- non-crystalline SiO₂ with 4.1 surface OH groups per square nanometer, reaction O-[C5H13O2Si]* + MoCl5 → O-MoCl4* + [C5H13O2Si]Cl at a full inhibitor layer of trimethoxy(propyl)silane (bound by Si(nPr)(OMe)3 + H* → SiC5H13O2* + CH4O; 2.8 per nm²), 1.45 nm² supercell: HSE06-D3(BJ)//r²SCAN+rVV10 (remark: not checked against measurements; an unconfirmed saddle; one patch of a glass that a learned potential made; the slab has a lower form) ETS − E(separated reactants) 1.91 eV, transition-state energy relative to the adsorbed state 2.53 eV
- clean (0001) surface of ruthenium, reaction Ru(EtCp)2 → C14H17Ru* + H* (by C-H scission; Ru(EtCp)2 = bis(ethylcyclopentadienyl)ruthenium) at a full inhibitor layer of hexanethiol (bound by HexSH → C6H13S* + ½ H2; 5.7 per nm²), 1.57 nm² supercell: optB88-vdW//r²SCAN+rVV10 (remark: not checked against measurements; a structure isn't fully relaxed; from a constrained structure, not a true saddle; the inhibitors move aside, over an unknown barrier) ETS − E(separated reactants) 6.27 eV, transition-state energy relative to the adsorbed state 6.84 eV, inhibitor-induced shift in transition-state energy (inhibited minus uninhibited surface, each at its best site) 7.94 eV
- non-crystalline Al₂O₃ with 7.2 surface OH groups per square nanometer, reaction [C5H7O2]* + Mo(CO)6 → [C5H7O2]Mo(CO)5* + CO at a full inhibitor layer of acetylacetone (enol) (bound by Hacac + OH* → C5H7O2* + H2O; 3.6 per nm²), 1.11 nm² supercell: rev-vdW-DF2//r²SCAN+rVV10 (remark: not checked against measurements; one patch of a glass that a learned potential made; the slab has a lower form) ETS − E(separated reactants) 0.86 eV, transition-state energy relative to the adsorbed state 1.23 eV, ΔE, separated reactants → adsorbed products 0.53 eV, net reaction energy with reactants and products at infinite separation 0.54 eV
- borophosphosilicate glass with three B and two P to 14 Si (modelled as Si28B6P4O75), reaction Si-O + HF → Si-F + H-O of one molecule with one Si-O bond, at one 1.61 Å bond picked for a low product, with the attacked Si bonded to 4 O, and the leaving O to 1 B and 1 Si at an angle of 130° to the bond: PBE0-D3(BJ) on r²SCAN+rVV10 geometries (remark: barely checked against measurements; the glass is a bond-switching model; probably about 0.2 eV too low, to judge by coupled cluster on molecules) relative TS energy ΔETS (w.r.t. the gas-phase reactant and guest-free glass) 1.29 eV, Ea (from the molecule's lowest state next to the bond) 1.46 eV
- non-crystalline HfO₂ with 6.7 surface OH groups per square nanometer, reaction BCl3 → BCl2* + Cl*, 1.19 nm² supercell: HSE06-D3(BJ)//r²SCAN+rVV10 (remark: r2SCAN+rVV10 missed its lab check on barriers; one patch of a glass that a learned potential made; other bonds change too) ETS − E(separated reactants) -2.23 eV
- clean (110) surface of tungsten, reaction [C11H19O2]* + HfCl4 → Cl* + [C11H19O2]HfCl3* at a full inhibitor layer of 2,2,6,6-tetramethyl-3,5-heptanedione (enol) (bound by Hthd → C11H19O2* + ½ H2; 1.3 per nm²), 1.48 nm² supercell: r²SCAN+rVV10 (remark: not checked against measurements; from a constrained structure, not a true saddle; the top may be a constrained point on the way into the layer) ETS − E(separated reactants) 0.19 eV
- bare (100) face of TiN, reaction [C2H6N]* + RuCp2 → C5H5* + [C2H6N]Ru(C5H5) (RuCp2 = bis(cyclopentadienyl)ruthenium) at a full inhibitor layer of bis(dimethylamino)dimethylsilane (bound by SiMe2(NMe2)2 → SiC4H12N* + C2H6N*; 1.1 per nm²), less one molecule per cell,, 1.78 nm² supercell: rev-vdW-DF2//r²SCAN+rVV10 (remark: not checked against measurements; from a constrained structure, not a true saddle) ETS − E(separated reactants) 3.55 eV, transition-state energy relative to the adsorbed state 4.24 eV
- clean (111) surface of copper, reaction Hf(NEtMe)4 → C12H31HfN4* + H* (by C-H scission; Hf(NEtMe)4 = tetrakis(ethylmethylamido)hafnium) at a full inhibitor layer of pyridine (bound by pyridine → C5H4N* + ½ H2; 4.7 per nm²), 1.48 nm² supercell: optB88-vdW//r²SCAN+rVV10 (remark: not checked against measurements; a higher saddle may lie on the way; the inhibitors move aside, over an unknown barrier) ETS − E(separated reactants) 1.94 eV, transition-state energy relative to the adsorbed state 2.88 eV, inhibitor-induced shift in transition-state energy (inhibited minus uninhibited surface, each at its best site) 2.86 eV
- clean (110) surface of molybdenum, reaction GaMe3 → C3H8Ga* + H* (by C-H scission; GaMe3 = trimethylgallium) at a full inhibitor layer of butanethiol (bound by BuSH → C4H9S* + ½ H2; 5.9 per nm²), 1.54 nm² supercell: r²SCAN+rVV10 (remark: not checked against measurements; an unconfirmed saddle) ETS − E(separated reactants) 1.94 eV, transition-state energy relative to the adsorbed state 2.35 eV, inhibitor-induced shift in transition-state energy (inhibited minus uninhibited surface, each at its best site) 3.45 eV
- a-Si₃N₄ with an areal density of 4.3 per nm² for NH₂ and 4.3 per nm² for NH, reaction Ru(dmbd)(CO)3 → RuC9H10O3(NH2)* (in which the surface's Si-N bond parts, with what it took from the surface in brackets; Ru(dmbd)(CO)3 = tricarbonyl(2,3-dimethylbutadiene)ruthenium) at a full inhibitor layer of acetic acid (bound by AcOH + NH2* → C2H3O2* + NH3; 4.3 per nm²), 1.16 nm² supercell: rev-vdW-DF2//r²SCAN+rVV10 (remark: not checked against measurements; its edge-sharing tetrahedra may be unusually reactive; one patch of a glass that a learned potential made; the slab has a lower form) ETS − E(separated reactants) 1.08 eV, transition-state energy relative to the adsorbed state 1.69 eV, inhibitor-induced shift in transition-state energy (inhibited minus uninhibited surface, each at its best site) 0.08 eV, ΔE, separated reactants → adsorbed products -0.35 eV
- bare Co(0001), reaction MoO2Cl2 → MoO2Cl* + Cl* at a full inhibitor layer of acetic acid (bound by AcOH → C2H3O2* + ½ H2; 6.8 per nm²), less one molecule per cell,, 1.47 nm² cell: rev-vdW-DF2//r²SCAN+rVV10 (remark: not checked against measurements; the inhibitors move aside, over an unknown barrier) ETS − E(separated reactants) -1.07 eV, transition-state energy relative to the adsorbed state 0.16 eV, ΔE, separated reactants → adsorbed products -1.32 eV
- OH-covered Cu₂O(100) (5.6 bridging OH per nm²), a model for native Cu oxide, reaction MoF6 → MoF5* + F*, 1.43 nm² supercell: rev-vdW-DF2//r²SCAN+rVV10 (remark: r2SCAN+rVV10 missed its lab check on barriers; a spin crossing wasn't calculated) ETS − E(separated reactants) -0.25 eV
- amorphous SiOCN with 11% H (modelled as Si40O40N18C10H14), reaction Si-O + H2O → Si-OH + H-O of one molecule with one Si-O bond, at one 1.65 Å bond picked for a low transition state, with the attacked Si bonded to 2 O and 2 N, and the leaving O to 2 Si at an angle of 134° to the bond: rev-vdW-DF2 on r²SCAN+rVV10 geometries (remark: barely checked against measurements; the glass is a bond-switching model; probably about 0.2 eV too low, to judge by coupled cluster on molecules) relative TS energy ΔETS (w.r.t. the gas-phase reactant and guest-free glass) 0.36 eV, Ea (from the molecule's lowest state next to the bond) 0.97 eV
- a-ZrO₂, reaction Zr-O + H2O → Zr-OH + H-O of one molecule with one Zr-O bond, for cleavage of one 1.99 Å bond selected for a low transition-state energy, where the attacked Zr has 6 O neighbors and the departing O has 2 Zr neighbors, with an Zr–O–Zr angle of 119°: PBE0-D3(BJ) on r²SCAN+rVV10 geometries (remark: barely checked against measurements; a learned potential made the glass; other bonds change too; probably about 0.2 eV too low, to judge by coupled cluster on molecules; the search is unsure in glasses with a metal; the attacked bond doesn't fully break) relative TS energy ΔETS (w.r.t. the gas-phase reactant and guest-free glass) -0.24 eV, Ea (from the molecule's lowest state next to the bond) 0.13 eV